Computed values

- tetragonal CoMo [P4/mmm, no. 123]: GGA-PBEsol electronic density of states near the Fermi level (within about 0.2 eV) 0.624 states/eV per atom, average Fermi velocity 5.407 10⁵ m/s
- tetragonal PdNiRh4La2B2 [I4/mmm, no. 139], uniaxial [001] strain of +3%: optB86b-vdW electronic density of states near the Fermi level (within about 0.2 eV) 0.231 states/eV per atom
- tetragonal Sn2Rh2Sr [I4/mmm, no. 139]: TM electronic density of states near the Fermi level (within about 0.2 eV) 0.395 states/eV per atom
- rhombohedral In2Hf2N [R-3m, no. 166], at p = 12 GPa: r2SCAN+SOC electronic density of states near the Fermi level (within about 0.2 eV) 0.337 states/eV per atom
- trigonal TiVSiC3 [P3m1, no. 156]: WC electronic density of states near the Fermi level (within about 0.2 eV) 0.433 states/eV per atom
- TaNiGe [P63mc]: GGA-PBEsol electronic density of states near the Fermi level (within about 0.2 eV) 0.498 states/eV per atom, G_VRH 93.27 GPa, Hill Young's modulus E_H 240.1 GPa, elastic stiffness constant C11 329.6 GPa, elastic stiffness constant C12 142.0 GPa, elastic stiffness constant C13 119.8 GPa
- cubic V2BaKO6 [Fm-3m, no. 225], same cell size and shape as KBaTa2O6: PBEsol+SOC electronic density of states near the Fermi level (within about 0.2 eV) 0.275 states/eV per atom, maximum atom-resolved spin moment 0.000 μB
- trigonal La3Sb2Te [P-3m1, no. 164]: GGA-PBEsol electronic density of states near the Fermi level (within about 0.2 eV) 0.375 states/eV per atom
- hexagonal SnCuHf [P63mc, no. 186], uniaxial [1-100] strain of +1%: DFT-LDA electronic density of states near the Fermi level (within about 0.2 eV) 0.391 states/eV per atom
- rutile NbO2, at p = 2.5 GPa: HSE06 hybrid DFT electronic density of states near the Fermi level (within about 0.2 eV) 0.312 states/eV per atom
- TaPd2 [Immm], +3.6% biaxial strain in the (001) plane: MS2 (remark: doubtful: the average over energy may be far from the value at the Fermi level itself, and can even change the other way) electronic density of states near the Fermi level (within about 0.2 eV) 0.634 states/eV per atom
- CaHfP [P4/nmm]: OFR2 electronic density of states near the Fermi level (within about 0.2 eV) 0.311 states/eV per atom
- tetragonal Sn2AlMgBa [I-4m2, no. 119], +0.75% shear deformation between [001] and [100]: TPSS electronic density of states near the Fermi level (within about 0.2 eV) 0.397 states/eV per atom
- tetragonal Sn3AgSr [I4mm, no. 107]: r2SCAN meta-GGA electronic density of states near the Fermi level (within about 0.2 eV) 0.264 states/eV per atom, Drude plasma energy ħω_p averaged over directions 4.892 eV, Drude plasma frequency for light polarized in the basal plane 5.816 eV, c-axis Drude plasma frequency 2.034 eV, direction-averaged ρλ 22.32 10⁻¹⁶ Ω m², resistivity–mean free path product in the basal plane 16.23 10⁻¹⁶ Ω m²
- cubic AlLa3O [Pm-3m, no. 221], +1.12% shear deformation between [110] and [001]: GGA-PBEsol electronic density of states near the Fermi level (within about 0.2 eV) 0.604 states/eV per atom, Drude plasma energy ħω_p averaged over directions 4.154 eV, direction-averaged ρλ 16.12 10⁻¹⁶ Ω m², energy relative to the unstrained structure 0.370 meV per atom, tangential stress 0.418 GPa
- Zn2SnPbSb4 [I-4], at 3 GPa: r2SCAN meta-GGA electronic density of states near the Fermi level (within about 0.2 eV) 0.042 states/eV per atom
- trigonal Ga3NiSc2 [P3m1, no. 156]: r2SCAN meta-GGA electronic density of states near the Fermi level (within about 0.2 eV) 0.543 states/eV per atom
- tetragonal AgB [I4/mmm, no. 139]: GGA-PBEsol electronic density of states near the Fermi level (within about 0.2 eV) 0.267 states/eV per atom, average Fermi velocity 8.599 10⁵ m/s, Drude plasma energy ħω_p averaged over directions 6.205 eV, Drude plasma frequency for light polarized in the basal plane 6.770 eV, c-axis Drude plasma frequency 4.883 eV, direction-averaged ρλ 11.31 10⁻¹⁶ Ω m²
- cubic ordered TaW0.5Mo0.5 [Fm-3m, no. 225]: LDA (VWN) (remark: doubtful) electronic density of states near the Fermi level (within about 0.2 eV) 0.700 states/eV per atom, average Fermi velocity 6.869 10⁵ m/s
- tetragonal AgPtHf [I4mm, no. 107]: GGA-PBEsol electronic density of states near the Fermi level (within about 0.2 eV) 0.344 states/eV per atom, average Fermi velocity 5.677 10⁵ m/s, G_VRH 65.88 GPa, Hill Young's modulus E_H 175.3 GPa, elastic stiffness constant C11 223.9 GPa, elastic stiffness constant C12 177.6 GPa
- tetragonal Mn2Sc3Mg [P4/mmm, no. 123], same cell size and shape as MgSc3Ru2: PBEsol+SOC electronic density of states near the Fermi level (within about 0.2 eV) 1.233 states/eV per atom, maximum atom-resolved spin moment 1.906 μB, maximum magnitude of the site-projected orbital moment 0.017 μB
- trigonal Pt3SSe2Te3 [P3m1, no. 156], +3% uniaxial deformation along [1-100], cell otherwise fixed: r2SCAN+rVV10 electronic density of states near the Fermi level (within about 0.2 eV) 0.297 states/eV per atom
- hexagonal CdPd2Y [P63/mmc, no. 194], at p = 9 GPa: r2SCAN meta-GGA electronic density of states near the Fermi level (within about 0.2 eV) 0.443 states/eV per atom
- rhombohedral Ti2B [R3m, no. 160]: HISS electronic density of states near the Fermi level (within about 0.2 eV) 0.415 states/eV per atom